First-principles data

GFN1-xTB (tight binding) predicts that ordered W0.5Mo0.5S1.75Se0.25 (P3m1) (-2% biaxial strain in the (0001) plane) (remark: doubtful: it relaxed to a cell whose proportions differ from the given one's by over 8%) has a mean atomic volume of 16.9 Å³ per atom.
PBE+U predicts that Mn2K2CsF7 (I4/mmm) has a mean atomic volume of 17.2 Å³ per atom.